First-principles data

(2×1)-reconstructed Ge(100) with one Cl on every dimer atom after Cl→F exchange of 0.8 per nm², simulation cell with a 1.28 nm² cross-section parallel to the surface | r2SCAN+rVV10 (remark: this method missed its lab check on level shifts) | vacuum level shift relative to the unmodified surface, referenced to the electrostatic potential deep in the slab: 0.07 eV
OH-covered m-HfO₂(001) with 7.6 nm⁻² bridge-bonded OH, after one-for-one Br-for-OH exchange of 1.9 OH nm⁻², simulation cell with a 1.05 nm² cross-section parallel to the surface | r2SCAN+rVV10 | vacuum level shift relative to the unmodified surface, referenced to the electrostatic potential deep in the slab: 0.42 eV
rearranged form of bare monoclinic ZrO2(001), after replacing 2.8 O per nm² by S, simulation cell with a 1.07 nm² cross-section parallel to the surface | rev-vdW-DF2//r2SCAN+rVV10 | vacuum level shift relative to the unmodified surface, referenced to the electrostatic potential deep in the slab: 0.47 eV
AlN(0001), with OH on three in four of the top Al atoms and H2O on the rest, after adsorbing 8.0 HF per nm², 1.00 nm² cell | RPBE//r2SCAN+rVV10 (remark: a rebuilt layer, which a real surface needn't reach; the polar slab has an unscreened field; the starting surface has a lower form) | vacuum level shift relative to the unmodified surface, referenced to the electrostatic potential deep in the slab: 0.24 eV
initially clean diamond(100)-(2×1) with symmetric dimers after adsorption of 19.8 Cl atoms per nm², simulation cell with a 1.01 nm² cross-section parallel to the surface | r2SCAN+rVV10 (remark: a rebuilt layer, which a real surface needn't reach; r2SCAN+rVV10's magnetism here may be an artefact; this method missed its lab check on level shifts) | vacuum level shift relative to the unmodified surface, referenced to the electrostatic potential deep in the slab: 0.25 eV
initially bare tetragonal SrTiO3(001), SrO-ended, after adsorbing 5.0 HBr per nm², 1.21 nm² cell | rev-vdW-DF2//r2SCAN+rVV10 (remark: a rebuilt layer, which a real surface needn't reach) | vacuum level shift relative to the unmodified surface, referenced to the electrostatic potential deep in the slab: 2.73 eV
Cl-covered GaN(101̄0) at a coverage of 4.1 Cl atoms/nm², starting from the clean surface, simulation cell with a 0.99 nm² cross-section parallel to the surface | RPBE//r2SCAN+rVV10 | vacuum level shift relative to the unmodified surface, referenced to the electrostatic potential deep in the slab: 0.94 eV
I-substituted H/4H-SiC(0001̄) (one H atop each outermost C, 9.2 H per nm² replaced), simulation cell with a 0.98 nm² cross-section parallel to the surface | RPBE//r2SCAN+rVV10 (remark: on the hexagonally stacked one of this polytype's two terraces; r2SCAN+rVV10 missed its lab check on level shifts; this coverage is unstable against its neighbours, or a lower structure was missed) | vacuum level shift relative to the unmodified surface, referenced to the electrostatic potential deep in the slab: 1.10 eV
initially bare rutile SnO2(110), after adsorbing 2.3 HBr per nm², 1.29 nm² cell | rev-vdW-DF2//r2SCAN+rVV10 (remark: sensitive to the slab's thickness) | vacuum level shift relative to the unmodified surface, referenced to the electrostatic potential deep in the slab: -0.11 eV
initially clean rutile GeO₂(110) with 8.4 adsorbed HBr molecules per nm², simulation cell with a 1.07 nm² cross-section parallel to the surface | rev-vdW-DF2//r2SCAN+rVV10 (remark: a rebuilt layer, which a real surface needn't reach; sensitive to the slab's thickness) | vacuum level shift relative to the unmodified surface, referenced to the electrostatic potential deep in the slab: -1.49 eV
initially clean w-ZnO(101̄0) after exchanging 3.0 O per nm² for 2 Br each, simulation cell with a 1.34 nm² cross-section parallel to the surface | r2SCAN+rVV10 (remark: a rebuilt layer, which a real surface needn't reach) | vacuum level shift relative to the unmodified surface, referenced to the electrostatic potential deep in the slab: 0.39 eV
initially bare anatase TiO2(001), after replacing 7.0 O per nm² by 2 F each, 1.28 nm² cell | rev-vdW-DF2//r2SCAN+rVV10 (remark: the starting surface has a lower form) | vacuum level shift relative to the unmodified surface, referenced to the electrostatic potential deep in the slab: 1.95 eV
hydroxylated MgO(111), with 13.1 bridging OH per nm², after adsorbing 2.2 HCl per nm², 0.92 nm² cell | HSE06//r2SCAN+rVV10 | vacuum level shift relative to the unmodified surface, referenced to the electrostatic potential deep in the slab: 2.69 eV
I-adsorbed Si(111) (θ = 11.7 I/nm², clean starting surface: 2×2 with adatoms and rest atoms), simulation cell with a 1.53 nm² cross-section parallel to the surface | RPBE//r2SCAN+rVV10 (remark: a rebuilt layer, which a real surface needn't reach; r2SCAN+rVV10 missed its lab check on level shifts) | vacuum level shift relative to the unmodified surface, referenced to the electrostatic potential deep in the slab: 0.86 eV
hydroxyl-terminated cubic bixbyite Y₂O₃(111) carrying 3.1 bridging OH groups per nm², after 3.1 OH groups per nm² were each replaced by one Br, simulation cell with a 1.94 nm² cross-section parallel to the surface | r2SCAN+rVV10 | vacuum level shift relative to the unmodified surface, referenced to the electrostatic potential deep in the slab: 1.88 eV
Si₀.₅Ge₀.₅(100) with the buckled-dimer p(2×2) reconstruction, originally bare, with an adsorbed Cl density of 6.5 atoms nm⁻², simulation cell with a 1.23 nm² cross-section parallel to the surface | r2SCAN+rVV10 (remark: one random arrangement of the alloy; this method missed its lab check on level shifts) | vacuum level shift relative to the unmodified surface, referenced to the electrostatic potential deep in the slab: 1.04 eV
initially bare InP(110), after adsorbing 1.4 N per nm², 1.47 nm² cell | HSE06//r2SCAN+rVV10 (remark: a rebuilt layer, which a real surface needn't reach; r2SCAN+rVV10 missed its lab check on level shifts; this coverage is unstable against its neighbours, or a lower structure was missed) | vacuum level shift relative to the unmodified surface, referenced to the electrostatic potential deep in the slab: 0.32 eV
initially bare α-quartz SiO2(0001), closed by siloxane bridges, after replacing 2.8 O per nm² by S, simulation cell with a 1.44 nm² cross-section parallel to the surface | HSE06//r2SCAN+rVV10 | vacuum level shift relative to the unmodified surface, referenced to the electrostatic potential deep in the slab: -0.13 eV
initially bare m-WO₃(001) after substitution of 0.9 O/nm² by 2 F per O removed, simulation cell with a 1.08 nm² cross-section parallel to the surface | RPBE//r2SCAN+rVV10 | vacuum level shift relative to the unmodified surface, referenced to the electrostatic potential deep in the slab: 0.26 eV
hexagonal La₂O₃(0001), initially bare, with 0.8 O per nm² each replaced by 2 F, simulation cell with a 1.20 nm² cross-section parallel to the surface | RPBE//r2SCAN+rVV10 | vacuum level shift relative to the unmodified surface, referenced to the electrostatic potential deep in the slab: 0.04 eV
a rearranged form of bare β-Si3N4(0001), after replacing 2.0 N per nm² by 3 Br each, 1.50 nm² cell | r2SCAN+rVV10 (remark: a rebuilt layer, which a real surface needn't reach) | vacuum level shift relative to the unmodified surface, referenced to the electrostatic potential deep in the slab: 0.27 eV